Simulation summary

Formula	Space group	System	Functional	Result
Mn₂Fe₅Co	R3m, no. 160	Ni replacing Fe (site 5 of 5), with 20% nickel	r2SCAN	cell parameter a 2.422 Å; cell parameter along the c axis 47.73 Å; average distance from the dopant site to its 12 nearest neighbors 2.451 Å; change in average atomic volume 0.521 %
Pd₂Pt	P1̄, no. 2	-	PBEsol	cell parameter a 2.748 Å; lattice parameter b 6.139 Å; cell parameter along the c axis 5.498 Å; crystallographic density Dx 15.38 g/cm3; mean distance to the closest neighbouring atom 2.729 Å; mean bond length at the Pt site for 11-fold coordination 2.745 Å
BaMg₅Pt₂	Immm, no. 71	-	r2SCAN	cell parameter a 4.367 Å; lattice parameter b 8.148 Å; cell parameter along the c axis 10.61 Å; crystallographic density Dx 5.713 g/cm3; mean distance to the closest neighbouring atom 2.775 Å; minimum atomic pair distance r_min 2.589 Å
Hf3Rh2CuGaAl2	Cm	Zn substituting for Al, 1 in 6	r2SCAN	cell parameter a 7.220 Å; lattice parameter b 12.43 Å; cell parameter along the c axis 3.293 Å; average distance from the dopant site to its 4 nearest neighbors 2.577 Å; change in average atomic volume -0.296 %
Nb₂O₂F₃	C2/c, no. 15	Cl replacing O, substitution level 1/8	r2SCAN	cell parameter a 13.08 Å; lattice parameter b 5.302 Å; cell parameter along the c axis 5.771 Å; average distance from the dopant site to its 3 nearest neighbors 2.341 Å; change in average atomic volume 4.103 %
Cu2MnZrS4	Fmm2	Fe substituting for Mn, 1 in 4	PBEsol	cell parameter a 7.601 Å; lattice parameter b 7.620 Å; cell parameter along the c axis 10.64 Å; average distance from the dopant site to its 4 nearest neighbors 2.263 Å; change in average atomic volume -0.773 %
ordered Sn₀.₅Ge₀.₅	Cm, no. 8	Bi replacing Ge (next to 2 Ge and 2 Sn), substitution level 1/18	r2SCAN	cell parameter a 14.41 Å; lattice parameter b 4.391 Å; cell parameter along the c axis 6.157 Å; average distance from the dopant site to its 4 nearest neighbors 2.858 Å; change in average atomic volume 2.294 %
Sc₃IrO	R3̄c, no. 167	-	r2SCAN	cell parameter a 6.118 Å; cell parameter along the c axis 14.89 Å; crystallographic density Dx 7.083 g/cm3; mean distance to the closest neighbouring atom 2.285 Å; minimum atomic pair distance r_min 2.211 Å
LaPt₃Sn	P4mm, no. 99	-	r2SCAN	cell parameter a 4.170 Å; cell parameter along the c axis 6.164 Å
In₂Ga₄PAs₅	P3m1, no. 156	Pb replacing In (next to 1 As and 3 P), with 12.5% lead	r2SCAN	cell parameter a 4.087 Å; cell parameter along the c axis 20.29 Å; average distance from the dopant site to its 4 nearest neighbors 2.685 Å; change in average atomic volume 1.128 %
Cu3PSe4	Pmn21	Ti substituting for Cu (site 1 of 2), 1 in 12	r2SCAN	cell parameter a 7.726 Å; lattice parameter b 6.643 Å; cell parameter along the c axis 6.546 Å; average distance from the dopant site to its 4 nearest neighbors 2.423 Å; change in average atomic volume 2.950 %
BaZn₂Si₂O₇	Cmcm, no. 63	Hg replacing Zn, with 25% mercury	HSE06	cell parameter a 13.18 Å; lattice parameter b 7.967 Å; cell parameter along the c axis 6.712 Å; average distance from the dopant site to its 4 nearest neighbors 2.201 Å; change in average atomic volume 3.796 %
Hf4Ru7Ge6	Im-3m	-	r2SCAN	cell parameter a 8.104 Å
Cs₂NaVCl₆	Fm3̄m, no. 225	Te replacing Cl, with 16.7% tellurium	r2SCAN	cell parameter a 10.60 Å; average distance from the dopant site to its nearest neighbor 2.484 Å; change in average atomic volume 7.726 %
BaAg₂SnS₃Se	P1, no. 1	P replacing Se, substitution level 1/4	r2SCAN	cell parameter a 6.446 Å; lattice parameter b 6.431 Å; cell parameter along the c axis 6.504 Å; average distance from the dopant site to its 2 nearest neighbors 2.433 Å; change in average atomic volume -1.670 %
NbIn	I4/mmm, no. 139	-	r2SCAN	cell parameter a 10.03 Å; cell parameter along the c axis 3.392 Å
CdZn₃Se₂Te₂	Pmm2, no. 25	Cl replacing Se (next to 4 Zn), substitution level 1/8	r2SCAN	cell parameter a 4.261 Å; lattice parameter b 4.287 Å; cell parameter along the c axis 12.02 Å; average distance from the dopant site to its 4 nearest neighbors 2.673 Å; change in average atomic volume 1.451 %
Ti₅As₂S	Pbam, no. 55	-	r2SCAN	cell parameter a 6.897 Å; lattice parameter b 10.12 Å; cell parameter along the c axis 3.585 Å
Y8Sb3Te4	C2/m	Bi substituting for Sb (site 1 of 2), 1 in 6	r2SCAN	cell parameter a 12.24 Å; lattice parameter b 12.26 Å; cell parameter along the c axis 8.643 Å; average distance from the dopant site to its 6 nearest neighbors 3.065 Å; change in average atomic volume 0.397 %
Rb2AgNbS4	-	(010) film, about 14 Å thick	PBEsol	cell parameter a 5.836 Å; lattice parameter b 12.04 Å; mean distance to the closest neighbouring atom 2.565 Å; out-of-plane distance between the outermost atoms 12.26 Å
TiPdGe	P6̄2m, no. 189	Sb replacing Pd, with 11.1% antimony	r2SCAN	cell parameter a 6.632 Å; cell parameter along the c axis 3.789 Å; average distance from the dopant site to its 4 nearest neighbors 2.771 Å; change in average atomic volume 2.444 %
CsRb₂IrO₄	I4̄m2, no. 119	S replacing O, substitution level 1/16	r2SCAN	cell parameter a 6.716 Å; cell parameter along the c axis 7.815 Å; average distance from the dopant site to its nearest neighbor 2.281 Å; change in average atomic volume 5.079 %
PtV₂Te₆	-	As replacing Te (next to 1 Pt and 2 V) in a sheet, substitution level 1/18	r2SCAN	cell parameter a 3.695 Å; lattice parameter b 20.07 Å; out-of-plane distance between the outermost atoms 3.754 Å; average distance from the dopant site to its 3 nearest neighbors 2.479 Å; relative change in area per atom 0.873 %
Zr3TiO8	Cmmm	Sc substituting for Zr (site 1 of 2), 1 in 6	r2SCAN	cell parameter a 6.772 Å; lattice parameter b 6.805 Å; cell parameter along the c axis 6.354 Å; average distance from the dopant site to its 6 nearest neighbors 2.107 Å; change in average atomic volume -0.197 %
wurtzstannite Cu₂ZnSnS₄	-	Te replacing S (site 1 of 3), substitution level 1/16	r2SCAN	cell parameter a 7.655 Å; lattice parameter b 6.678 Å; cell parameter along the c axis 6.357 Å; average distance from the dopant site to its 4 nearest neighbors 2.600 Å; change in average atomic volume 2.432 %
SrCa₂Mg₉	R3̄m, no. 166	Eu replacing Ca, substitution level 1/8	PBEsol	cell parameter a 6.215 Å; cell parameter along the c axis 29.60 Å; average distance from the dopant site to its 16 nearest neighbors 3.679 Å; change in average atomic volume 0.147 %
CuGe2P3	Cc	-	r2SCAN	cell parameter a 6.535 Å; lattice parameter b 11.35 Å; cell parameter along the c axis 6.549 Å
AgGaTe2	I-42d	Co substituting for Ag, 1 in 10	r2SCAN	cell parameter a 6.325 Å; cell parameter along the c axis 12.20 Å; average distance from the dopant site to its 4 nearest neighbors 2.599 Å; change in average atomic volume -0.625 %
Cu₄P₃Se₄	P1̄, no. 2	Si replacing P (site 2 of 3), substitution level 1/12	r2SCAN	cell parameter a 6.467 Å; lattice parameter b 7.092 Å; cell parameter along the c axis 10.60 Å; average distance from the dopant site to its 4 nearest neighbors 2.269 Å; change in average atomic volume 0.026 %
Ni4Cu3Al	Pmm2	Hg substituting for Al, 1 in 4	r2SCAN	cell parameter a 2.564 Å; lattice parameter b 8.172 Å; cell parameter along the c axis 4.325 Å; average distance from the dopant site to its 12 nearest neighbors 2.581 Å; change in average atomic volume 1.965 %
Zr₂PdAu	P4/mmm, no. 123	-	r2SCAN	cell parameter a 4.349 Å; cell parameter along the c axis 3.987 Å
SrH₄O₂I₂	C2/m, no. 12	-	HSE06	cell parameter a 10.83 Å; lattice parameter b 9.905 Å; cell parameter along the c axis 4.838 Å